1. ordered Hf0.5Zr0.5O2 [Pc], Y_{Zr}–Sc_{Hf}, polar orthorhombic phase, Hf and Zr in alternate (001) planes, charge -1, spin 1/2, about C1 symmetry, nucleus: Y with 8 O at 2.15 to 3.07 Å, part of the defect, 2.37 Å from the atom with the most spin: HSE06 (remark: this charge is never the stable one; the isotropic part lacks core polarization) isotropic ⁸⁹Y hyperfine coupling a 1.99 MHz, axial ⁸⁹Y hyperfine coupling b (A∥ = a + 2b) -0.52 MHz
2. bare Ag(111), Cl atom (in Cl4Mo; bonded to Mo, and to Ag of the surface; one of 3 alike) of the adsorbed product of the step MoCl5 → MoCl4* + Cl*, coverage 0.87 per nm²: r2SCAN on r2SCAN+rVV10 geometries (remark: may be in another magnetic state; the product may have lower forms) Bader charge of Cl (ground state) -0.56 e, range of the initial-state Cl 2p3/2 shifts over the like atoms (highest less lowest) 0.09 eV
3. 4H-SiC, N_{C}–C_{Si}, 4H polytype, charge 0, spin 1/2, on the hexagonal site of C and the quasi-cubic site of Si, about Cs symmetry, nucleus: Si with 4 C at 1.88 to 1.94 Å, 3.05 Å from the atom with the most spin, mean of 2 alike: DD-PBE0 on HSE06 geometries (remark: the isotropic part lacks core polarization) isotropic ²⁹Si hyperfine coupling a -20.0 MHz, axial ²⁹Si hyperfine coupling b (A∥ = a + 2b) -1.98 MHz
4. homogeneous gas reaction in which NiCl2 oxidatively adds HBr to afford NiHBrCl2: ωB97X-D3(BJ) (remark: spin-contaminated; a species has a lower, rearranged form) reaction entropy at 298 K and 1 bar -121.2 J/(mol K), zero-point contribution to the reaction enthalpy 2.9 kJ/mol
5. ZnS(110) (B3 structure) with a partially dissociated H2S layer (1:1 with surface Zn, one-third present as SH + H), band of the symmetric C-H stretch of CH3 bonded to Si (3 modes per cell) at the reacting site after the step S-H* + SiMe3(NMe2) → S-SiMe3* + HNMe2, slab model with a cell area of 1.2 nm²: PBEsol (remark: not checked against measurements; the product may have lower forms) infrared intensity (per cell, field normal to the surface) 7.1 km/mol
6. bare amorphous InGaZnO4, etch step CHF3(g) → CHF2 (on 1 O) + F (on 1 Ga), with the surface's O-Ga parted (CHF3 breaking its C-F bond), 1.16 nm² cell: transition-state theory on HSE06-D3(BJ)//r2SCAN+rVV10 (remark: not checked against measurements; a lower path may exist; one patch of a glass that a learned potential made) log10 of the rate of crossing the barrier in s⁻¹ (from the gas at 1 Torr, per free site, 25 °C) -24.6, log10 of the rate of crossing the barrier in s⁻¹ (from the gas at 1 Torr, per free site, 250 °C) -13.0, log10 of the rate of crossing the barrier in s⁻¹ (from the gas at 1 Torr, per free site, 600 °C) -6.6, log10 of the rate constant of crossing the barrier in s⁻¹ (from the adsorbed state, 25 °C) -23.4, log10 of the rate constant of crossing the barrier in s⁻¹ (from the adsorbed state, 250 °C) -7.8, log10 of the rate constant of crossing the barrier in s⁻¹ (from the adsorbed state, 600 °C) 0.6
7. gaseous SiH2(NHtBu), name: (tert-butylamido)dihydridosilicon: binary-encounter-Bethe (BEB) theory on G0W0 levels//ωB97X-D3(BJ) (remark: not checked against measurements) total electron-impact ionization cross section at 50 eV 17.7 Å², total electron-impact ionization cross section at 70 eV 18.5 Å², total electron-impact ionization cross section at 100 eV 17.8 Å², total electron-impact ionization cross section at 200 eV 13.8 Å², total electron-impact ionization cross section at 500 eV 7.94 Å², total electron-impact ionization cross section at 1000 eV 4.78 Å²
8. *CH3C(CH)C(CH2)CH3 → *CH3C(CH)C(CH)CH3 + *H on the Al/Ru-terminated RuAl(110) facet: rev-vdW-DF2 (remark: not checked against measurements) reaction energy (each species adsorbed separately) -0.23 eV